- stepped Cl-covered Si(001)-(2×1) with SB steps of the rebonded type, reaction Ge2H6(g) + Cl* → GeH3* + GeH3Cl(g) (exchange with a surface group; the two bonds swap partners) at a surface Si atom that is rebonded to a step, cell cross-section 4.73 nm² parallel to the surface: HSE06-D3(BJ)//r2SCAN+rVV10 with a ωB97M-V cluster correction (remark: not checked against measurements) adsorption energy before reaction (negative if bound) -0.40 eV